Compound & Space group & System & Method & Remark & Result \\
\hline
silicon & Fd3̄m & interstitial K at the 90° Shockley partial, Burgers vector 1/6⟨112⟩, line along ⟨110⟩, glide plane (111), core structure: glide set, with the double-period reconstruction, one defect per 15.4 Å of line & HSE06 on r2SCAN geometries & not checked against measurements & most stable charge state (at the core, Fermi level at mid-gap) 1 e; most stable charge state (in the bulk, Fermi level at mid-gap) 1 e; transition level above the bulk valence band (+1/-1, in the bulk) 0.87 eV \\
added aluminum atom in amorphous silicon oxycarbide with 9% C and no H & - & Fermi level at mid-gap & r2SCAN & not checked against measurements; the glass is a bond-switching model & most stable charge state 1 e \\
extra lithium atom in amorphous SiO₂ with an OH content of one group per six Si atoms & - & Fermi level at mid-gap & DD-PBE0 on r2SCAN geometries & not checked against measurements; the glass is a bond-switching model & most stable charge state 1 e \\
interstitial Co solute atom in hydrogen-containing amorphous silicon nitride (SiN:H, 20% H) & - & Fermi level at mid-gap & r2SCAN+rVV10 on r2SCAN geometries & not checked against measurements; the glass is a bond-switching model; no lower charge was tried & most stable charge state 0.00 e \\
gallium arsenide & F4̄3m & S on As's site at the As core of the Lomer edge dislocation, Burgers vector 1/2⟨110⟩, line along ⟨110⟩, glide plane (001), core structure: 5/7 ring, one defect per 16.0 Å of line & HSE06 on r2SCAN geometries & not checked against measurements; the crystal between the cell's cores is strongly sheared & most stable charge state (at the core, Fermi level 47% of the way up the gap) 1 e; most stable charge state (in the bulk, Fermi level 47% of the way up the gap) 1 e \\
an extra Na atom in amorphous Na2Si2O5 & - & Fermi level at mid-gap & r2SCAN+rVV10 on r2SCAN geometries & not checked against measurements; a learned potential made the glass & most stable charge state 1 e \\
excess Li atom in a SiC:H dielectric with 42% H & - & Fermi level at mid-gap & DD-PBE0 on r2SCAN geometries & not checked against measurements; the glass is a bond-switching model & most stable charge state 1 e \\
an extra Ga atom in amorphous SiOₓ with x = 1.5 & - & Fermi level at mid-gap & DD-PBE0 on r2SCAN geometries & not checked against measurements; the glass is a bond-switching model & most stable charge state 1 e \\